Simulation summary

compound	symmetry	functional	result
orthorhombic PdNiB₂	#31	PET-OMat-S (machine-learned potential)	E_f -0.08 eV/atom
Ti3AgS3	P63/mmc	PBE	density of electronic states g(E) within roughly 0.4 eV on either side of the Fermi level 0.877 states/eV per atom